We ran DFT (r2SCAN) on Ir4NiW3 (I4/mmm) and found that its field gradient Vzz (Ni) is 0.32 ×10²¹ V/m², its field gradient's asymmetry (Ni) is 0.00, its quadrupole coupling size (Ni) is 1.27 MHz and its highest NQR line (Ni) is 0.635 MHz.

We ran r2SCAN+rVV10 on MnRbP (P4/nmm) and found that its field gradient Vzz (Rb) is 0.118 ×10²¹ V/m², its field gradient's asymmetry (Rb) is 0.00, its quadrupole coupling size (Rb) is 0.380 MHz, its highest NQR line (Rb) is 0.190 MHz, its field gradient Vzz (Mn) is 2.99 ×10²¹ V/m² and its field gradient's asymmetry (Mn) is 0.00.

When OsLaSr2O6 (P2_1/c) is calculated with DFT (r2SCAN), the field gradient Vzz (Sr) is -5.11 ×10²¹ V/m², the field gradient's asymmetry (Sr) is 0.23, the quadrupole coupling size (Sr) is 37.7 MHz, the highest NQR line (Sr) is 6.26 MHz, the field gradient Vzz (La) is 3.69 ×10²¹ V/m² and the field gradient's asymmetry (La) is 0.46.

When TiGeSi (Cmcm) is calculated with DFT (r2SCAN), the field gradient Vzz (Ti) is 0.22 ×10²¹ V/m², the field gradient's asymmetry (Ti) is 0.92, the quadrupole coupling size (Ti) is 1.29 MHz, the highest NQR line (Ti) is 0.251 MHz, the field gradient Vzz (Ge) is 14.9 ×10²¹ V/m² and the field gradient's asymmetry (Ge) is 0.26.

When TlAsH2Cl8 (P-1) is calculated with r2SCAN+rVV10, the field gradient Vzz (H) is 0.73 ×10²¹ V/m², the field gradient's asymmetry (H) is 0.22, the quadrupole coupling size (H) is 0.051 MHz and the highest NQR line (H) is 0.041 MHz.

We ran DFT (r2SCAN) on Ir2MgSc3 (P4/mmm) and found that its field gradient Vzz (Mg) is -0.97 ×10²¹ V/m², its field gradient's asymmetry (Mg) is 0.00, its quadrupole coupling size (Mg) is 4.66 MHz and its highest NQR line (Mg) is 1.40 MHz.

We ran r2SCAN+rVV10 on TlErTe2 (R-3m) and found that its field gradient Vzz (Tl) is -3.55 ×10²¹ V/m², its field gradient's asymmetry (Tl) is 0.00, its field gradient Vzz (Te) is 3.56 ×10²¹ V/m² and its field gradient's asymmetry (Te) is 0.00.

When C31H32BrN3O3 (P1) is calculated with r2SCAN+rVV10, the field gradient Vzz (Br) is 73.1 ×10²¹ V/m², the field gradient's asymmetry (Br) is 0.12, the quadrupole coupling size (Br) is 545 MHz and the highest NQR line (Br) is 273 MHz.

We ran r2SCAN+U on UTl2I4Br2 (C2/m) and found that its field gradient Vzz (Br) is 6.19 ×10²¹ V/m², its field gradient's asymmetry (Br) is 0.19, its quadrupole coupling size (Br) is 46.2 MHz and its highest NQR line (Br) is 23.2 MHz.

When RhFe2O (P3m1) is calculated with DFT (r2SCAN), the field gradient Vzz (O) is 4.04 ×10²¹ V/m², the field gradient's asymmetry (O) is 0.00, the quadrupole coupling size (O) is 2.50 MHz and the highest NQR line (O) is 0.750 MHz.

When InTeAt (P2_1/c) is calculated with r2SCAN+rVV10, the field gradient Vzz (In) is 3.85 ×10²¹ V/m², the field gradient's asymmetry (In) is 0.83, the quadrupole coupling size (In) is 71.8 MHz, the highest NQR line (In) is 11.3 MHz, the field gradient Vzz (Te) is -16.0 ×10²¹ V/m² and the field gradient's asymmetry (Te) is 0.61.

When Na3SbTe3 (P2_13) is calculated with r2SCAN+rVV10, the field gradient Vzz (Sb) is -14.1 ×10²¹ V/m², the field gradient's asymmetry (Sb) is 0.00, the quadrupole coupling size (Sb) is 185 MHz, the highest NQR line (Sb) is 55.6 MHz, the field gradient Vzz (Te) is 50.6 ×10²¹ V/m² and the field gradient's asymmetry (Te) is 0.13.